First-principles data

According to rev-vdW-DF2, AlH(Me-amd) adsorbed on Al/Co-terminated CoAl(110) (Me-amd: N,N'-dimethylacetamidinate) has an intra-adsorbate C–C bond length of 1.50 angstrom and an intramolecular Al–H bond length of the adsorbed species of 1.95 angstrom.
According to rev-vdW-DF2, C6H6(ads) on Si-terminated TiSi2(111), C54 phase has an intra-adsorbate C–C bond length of 1.40 angstrom.
At the rev-vdW-DF2 level, C6H6* on the Si-terminated hexagonal MoSi2(10-11) surface shows an intra-adsorbate C–C bond length of 1.40 angstrom.
At the rev-vdW-DF2 level, CH3CH2CH3 on Ru(0001) shows an intra-adsorbate C–C bond length of 1.52 angstrom.
At the rev-vdW-DF2 level, SiN(C(CH3)(NCH3))(CH3) on Co/Si-terminated CoSi(100) shows an intra-adsorbate C–C bond length of 1.51 angstrom and an intramolecular N–Si bond length of the adsorbed species of 1.85 angstrom.
At the rev-vdW-DF2 level, MoO2(C2H4)F adsorbed on Mo(110) shows an intra-adsorbate C–C bond length of 1.49 angstrom, an intramolecular Mo–H bond length of the adsorbed species of 2.01 angstrom, an intramolecular Mo–F bond length of the adsorbed species of 1.91 angstrom and a maximum Mo-O bond length within the adsorbate of 2.13 angstrom.
At the rev-vdW-DF2 level, CH3CH2CH3 on Ni(111) shows an intra-adsorbate C–C bond length of 1.52 angstrom.
At the rev-vdW-DF2 level, CH3CH2CH3(ads) on Al-terminated CuAl2(001), θ phase shows an intra-adsorbate C–C bond length of 1.53 angstrom.
At the rev-vdW-DF2 level, CH3CH2CH3* on Si-terminated NiSi2(111) shows an intra-adsorbate C–C bond length of 1.53 angstrom.
At the rev-vdW-DF2 level, the cyclic adsorbate cyclo[CH2CH2CH2CH2CH2CH2] on a Rh(111) slab shows an intra-adsorbate C–C bond length of 1.53 angstrom.
At the rev-vdW-DF2 level, CH3CH(CH3)CH3 on Hf/N-terminated HfN(100) (remark: the program warned about an electronic state) shows an intra-adsorbate C–C bond length of 1.53 angstrom.
According to rev-vdW-DF2, Rh(CH3NC(CH3)NCH2)(CO)2* on Al–Rh-terminated RhAl(110) (remark: some starts fell apart, so it may be short-lived) has an intra-adsorbate C–C bond length of 1.51 angstrom, an intramolecular Rh–N bond length of the adsorbed species of 2.18 angstrom, a maximum Rh-C bond length within the adsorbate of 2.07 angstrom and an intramolecular C–O bond length of the adsorbed species of 1.18 angstrom.